Computed values

formula	system	functional	remark	log10(equilibrium coverage) of the molecularly adsorbed species at 250 °C, as a fraction of sites and with reactions neglected
dried amorphous SiO₂ with 1.4 × 10¹⁴ free OH/cm² and strained, exposed surface Si	tetrakis(dimethylamido)hafnium adsorbed on a full inhibitor layer of aniline (bound by aniline → C6H6N* + H*; 1.4 per nm²), in-plane cell area 1.45 nm², pressure of the gas 10 Pa	transition-state theory on ωB97M-V//r²SCAN+rVV10	not checked against measurements; one patch of a glass that a learned potential made; the slab has a lower form; with estimated vibrations	-0.1
pristine W(110)	H2O adsorbed on a full inhibitor layer of butyltrihydroxysilane (bound by Si(nBu)(OH)3 → SiC4H11O3* + ½ H2; 5.4 per nm²), in-plane cell area 1.48 nm², pressure of the gas 10 Pa	transition-state theory on optB88-vdW//r²SCAN+rVV10	r2SCAN+rVV10 missed its lab check on layers' densities and losses; includes a rearrangement of the surface	-6.1
amorphous HfO2 with 6.7 OH per nm²	ZrCl4 adsorbed on a full inhibitor layer of butanethiol (bound by BuSH + OH* → C4H9S* + H2O; 3.3 per nm²), 1.19 nm² cell, gas at 10 Pa	transition-state theory on rev-vdW-DF2//r²SCAN+rVV10	not checked against measurements; one patch of a glass that a learned potential made; with estimated vibrations	-2.4
bare TiN(100)	tricarbonyl(cycloheptatriene)molybdenum adsorbed on a full inhibitor layer of acetylacetone (enol) (bound by Hacac → C5H7O2* + ½ H2; 3.4 per nm²), less one molecule per cell,, 1.78 nm² cell, gas at 10 Pa	transition-state theory on r²SCAN+rVV10	not checked against measurements; with estimated vibrations	-7.9
pristine Cu(110)	tricarbonyl(trimethylenemethane)ruthenium adsorbed on a full inhibitor layer of (dimethylamino)trimethylsilane (bound by SiMe3(NMe2) → SiC5H14N* + ½ H2; 1.9 per nm²), less one molecule per cell,, in-plane cell area 1.08 nm², pressure of the gas 10 Pa	transition-state theory on rev-vdW-DF2//r²SCAN+rVV10	not checked against measurements; with estimated vibrations	-0.1
bare Ru(0001)	tricarbonyl(trimethylenemethane)ruthenium adsorbed on a full inhibitor layer of 1,2-ethanedithiol (bound by ethanedithiol → C2H5S2* + ½ H2; 3.2 per nm²), less one molecule per cell,, 1.57 nm² cell, gas at 10 Pa	transition-state theory on optB88-vdW//r²SCAN+rVV10	not checked against measurements; the inhibitors move aside, over an unknown barrier; with estimated vibrations	0.0